DFT results

r2SCAN+rVV10 with HSE06 band edges gives I-42d ZnSnAs₂ (100) on a F-43m InAs (100) substrate, coincidence cell 3 (remark: not checked against measurements) a valence band offset ΔEv (positive if lower in the substrate) of 0.17 eV and a conduction band offset ΔEc (positive if lower in the substrate) of 0.52 eV.
r2SCAN+rVV10 with HSE06 band edges gives Fm-3m KI (100) on an I-42d CuAlS₂ (103) substrate a valence band offset ΔEv (positive if lower in the substrate) of -1.15 eV and a conduction band offset ΔEc (positive if lower in the substrate) of 0.43 eV.
r2SCAN+rVV10 with HSE06 band edges predicts that Fdd2 PdF4(010) on P212121 BaGeO3(001) has a valence band offset ΔEv (positive if lower in the substrate) of -1.28 eV and a conduction band offset ΔEc (positive if lower in the substrate) of -3.83 eV.
HSE06 predicts that I-42d ZnGeAs2(100) on I-42d MgSiAs2(100), fit 3 (remark: not checked against measurements) has a valence band offset ΔEv (positive if lower in the substrate) of 0.63 eV and a conduction band offset ΔEc (positive if lower in the substrate) of -0.07 eV.
r2SCAN+rVV10 with HSE06 band edges predicts that C2/c ZrMo₂O₈ (001) on a P2₁/c SrNb₂O₆ (010) substrate has a valence band offset ΔEv (positive if lower in the substrate) of -0.62 eV and a conduction band offset ΔEc (positive if lower in the substrate) of -0.80 eV.
r2SCAN+rVV10 with HSE06 band edges predicts that P6₃/mmc GaS (0001) on a C2/c LuNbO₄ (22-1) substrate has a valence band offset ΔEv (positive if lower in the substrate) of 2.49 eV and a conduction band offset ΔEc (positive if lower in the substrate) of -0.43 eV.
r2SCAN+rVV10 with HSE06 band edges gives Cmc21 BaMgF4(010) on P42/mnm SnO2(100) a valence band offset ΔEv (positive if lower in the substrate) of -1.78 eV and a conduction band offset ΔEc (positive if lower in the substrate) of 4.84 eV.
r2SCAN+rVV10 with dielectric-dependent hybrid r2SCAN band edges predicts that I-42d ZnGeAs₂ (110) on a P-4m2 AlInP₂ (100) [zincblende (110)] substrate (remark: not checked against measurements) has a valence band offset ΔEv (positive if lower in the substrate) of 0.83 eV and a conduction band offset ΔEc (positive if lower in the substrate) of -0.56 eV.
r2SCAN+rVV10 predicts that F-43m GaSb (100) on a P-4m2 AlInAs₂ (001) [zincblende (100)] substrate, coincidence cell 4 (remark: not checked against measurements) has a valence band offset ΔEv (positive if lower in the substrate) of 0.86 eV and a conduction band offset ΔEc (positive if lower in the substrate) of 0.02 eV.
r2SCAN+rVV10 with HSE06 band edges predicts that P4₁2₁2 SiO₂ (001) on a R-3 BaSnF₆ (10-10) substrate has a valence band offset ΔEv (positive if lower in the substrate) of 1.39 eV and a conduction band offset ΔEc (positive if lower in the substrate) of 1.19 eV.
r2SCAN+rVV10 with HSE06 band edges gives I4/mmm Ba₂SnO₄ (001) on a Fm-3m GeTe (100) substrate a valence band offset ΔEv (positive if lower in the substrate) of -4.41 eV and a conduction band offset ΔEc (positive if lower in the substrate) of -0.27 eV.
r2SCAN+rVV10 with HSE06 band edges predicts that C2/c NdNbO₄ (110) on a P4₁2₁2 SiO₂ (001) substrate (remark: 4f levels left out) has a valence band offset ΔEv (positive if lower in the substrate) of 1.26 eV and a conduction band offset ΔEc (positive if lower in the substrate) of -1.11 eV.
r2SCAN+rVV10 with HSE06 band edges gives P4₂/mnm ZnF₂ (101) on a R-3 MgPSe₃ (0001) substrate a valence band offset ΔEv (positive if lower in the substrate) of -3.05 eV and a conduction band offset ΔEc (positive if lower in the substrate) of 0.10 eV.
r2SCAN+rVV10 with HSE06 band edges gives C2/c ZnSiO₃ (100) on a P6₃mc GaN (10-10) substrate a valence band offset ΔEv (positive if lower in the substrate) of -1.67 eV and a conduction band offset ΔEc (positive if lower in the substrate) of 0.68 eV.
r2SCAN+rVV10 with HSE06 band edges predicts that Pnma CaSc2O4(100) on C2/m Ga2O3(100) has a valence band offset ΔEv (positive if lower in the substrate) of 0.91 eV and a conduction band offset ΔEc (positive if lower in the substrate) of 1.93 eV.
r2SCAN+rVV10 with HSE06 band edges gives I4/mmm Ca₄P₂O (001) on a Pnma Sr₂Si (100) substrate a valence band offset ΔEv (positive if lower in the substrate) of -1.03 eV and a conduction band offset ΔEc (positive if lower in the substrate) of 0.21 eV.
r2SCAN+rVV10 with HSE06 band edges gives F-43m NbFeSb(110) on P-4m2 AlInAs2(100) [zincblende (110)] a valence band offset ΔEv (positive if lower in the substrate) of 0.66 eV and a conduction band offset ΔEc (positive if lower in the substrate) of 0.51 eV.
r2SCAN+rVV10 with HSE06 band edges gives P4mm PbTiO₃ (100) on a Fd-3m Ge (100) substrate a valence band offset ΔEv (positive if lower in the substrate) of -2.41 eV and a conduction band offset ΔEc (positive if lower in the substrate) of -0.22 eV.
r2SCAN+rVV10 with HSE06 band edges predicts that I-4 BAsO₄ (100) on a F-43m SiC (100) substrate has a valence band offset ΔEv (positive if lower in the substrate) of -3.82 eV and a conduction band offset ΔEc (positive if lower in the substrate) of 0.71 eV.
r2SCAN+rVV10 with HSE06 band edges gives P63/m Si3N4(10-10) on P-3m1 BaMg2Sb2(10-11) a valence band offset ΔEv (positive if lower in the substrate) of -2.35 eV and a conduction band offset ΔEc (positive if lower in the substrate) of 2.27 eV.
r2SCAN+rVV10 with HSE06 band edges predicts that P-4m2 InGaP₂ (112) [zincblende (110)] on a R32 Ga₇Te₁₀ (01-12) substrate has a valence band offset ΔEv (positive if lower in the substrate) of -0.14 eV and a conduction band offset ΔEc (positive if lower in the substrate) of 0.15 eV.
r2SCAN+rVV10 with HSE06 band edges predicts that F-43m SiC (110) on a P-3m1 MgI₂ (0001) substrate has a valence band offset ΔEv (positive if lower in the substrate) of 0.35 eV and a conduction band offset ΔEc (positive if lower in the substrate) of -1.56 eV.
r2SCAN+rVV10 with dielectric-dependent hybrid r2SCAN band edges predicts that I-42d ZnSnAs₂ (110) on a P-4m2 AlInAs₂ (100) [zincblende (110)] substrate (remark: not checked against measurements) has a valence band offset ΔEv (positive if lower in the substrate) of 0.37 eV and a conduction band offset ΔEc (positive if lower in the substrate) of -0.59 eV.
r2SCAN+rVV10 with HSE06 band edges gives R-3m LaCuO₂ (01-12) on a P-4m2 AlInAs₂ (001) [zincblende (100)] substrate a valence band offset ΔEv (positive if lower in the substrate) of -1.83 eV and a conduction band offset ΔEc (positive if lower in the substrate) of 0.59 eV.
r2SCAN+rVV10 with dielectric-dependent hybrid r2SCAN band edges gives I-42d CdSnAs₂ (110) on a F-43m GaSb (110) substrate (remark: not checked against measurements) a valence band offset ΔEv (positive if lower in the substrate) of -0.50 eV and a conduction band offset ΔEc (positive if lower in the substrate) of -0.88 eV.
r2SCAN+rVV10 with HSE06 band edges gives I41/amd YVO4(100) on Fm-3m Ar(111) a valence band offset ΔEv (positive if lower in the substrate) of 2.35 eV and a conduction band offset ΔEc (positive if lower in the substrate) of -3.61 eV.
r2SCAN+rVV10 with HSE06 band edges predicts that F-43m CuBr (110) on a F-43m GaAs (110) substrate (remark: not checked against measurements) has a valence band offset ΔEv (positive if lower in the substrate) of -0.60 eV and a conduction band offset ΔEc (positive if lower in the substrate) of 0.28 eV. Experiment gives the interface of GaAs with CuBr a valence band offset of 0.85 eV (in size, photoemission) and a conduction band offset of 0.74 eV (in size, photoemission).
r2SCAN+rVV10 with HSE06 band edges predicts that R-3m BaNiF₆ (11-20) on a R-3m CuInO₂ (01-12) substrate has a valence band offset ΔEv (positive if lower in the substrate) of -2.61 eV and a conduction band offset ΔEc (positive if lower in the substrate) of -0.31 eV.
r2SCAN+rVV10 with HSE06 band edges gives I41/a BaMoO4(101) on Pna21 MgSiN2(010) a valence band offset ΔEv (positive if lower in the substrate) of -2.83 eV and a conduction band offset ΔEc (positive if lower in the substrate) of -2.90 eV.
r2SCAN+rVV10 with HSE06 band edges predicts that Pm-3m SrTiO₃ (110) on a F-43m ZnSe (110) substrate has a valence band offset ΔEv (positive if lower in the substrate) of -2.52 eV and a conduction band offset ΔEc (positive if lower in the substrate) of -1.53 eV.
r2SCAN+rVV10 predicts that F-43m InP (110) on a F-43m GaSb (110) substrate has a valence band offset ΔEv (positive if lower in the substrate) of -1.00 eV.
HSE06 gives F-43m ZnTe (110) on a F-43m InAs (110) substrate, coincidence cell 2 (remark: this method missed its lab check) a valence band offset ΔEv (positive if lower in the substrate) of -0.17 eV and a conduction band offset ΔEc (positive if lower in the substrate) of 1.58 eV.